DFT results

We ran LAK on r2SCAN geometries on rhombohedral InGaZnO4 (R3m) with Sb substituting for 25% of the Zn (3.1×10²¹ dopants per cm³) (crystal with Ga layers and Zn layers kept apart, neutral dopants (q = 0) in a periodic array, cell vectors fixed at the undoped r2SCAN lattice, site symmetry 1, no spin-orbit interaction) (remark: not checked against measurements; the host is distorted throughout the cell; another form is close in energy, and other methods may prefer it; the valence band edge is ill-defined) and found that its shift on doping of the fourth-lowest level into which the valence band edge splits is 0.454 eV and its spectral weight of the fourth-lowest level into which the valence band edge splits is 8 %.

When InAlP2 (P-4m2) with 6.25% of the P sites occupied by Ge (1.4×10²¹ cm⁻³) (non-SOC calculation, ordered alloy host at its undoped r2SCAN lattice constants, periodic neutral impurity array) is calculated with TASK on r2SCAN geometries (remark: not checked against measurements; its carriers are neither clearly free nor bound; the valence band edge is ill-defined), the shift on doping of the fourth-lowest level into which the valence band edge splits (minority spin) is 0.682 eV and the spectral weight of the fourth-lowest level into which the valence band edge splits (minority spin) is 29 %.